the reaction of adsorbed AlH$_{3}$ with adsorbed CuI to form adsorbed AlH$_{3}$I and an adsorbed copper atom on Al/Cu-terminated η2-CuAl(001), with cell axes ordered b < c < a was studied in rev-vdW-DF2, where its d$_{TS}$(Cu-I), breaking bond equals 3.77 Å, its Al–I distance in the transition state, forming bond equals 3.95 Å, its transition-state imaginary-mode wavenumber with immobile slab atoms, sign dropped equals 24 cm-1, its net charge on the adsorbate at the saddle point (Bader partitioning) equals -1.73 e and its zero-point energy correction to the forward activation energy equals -0.01 eV.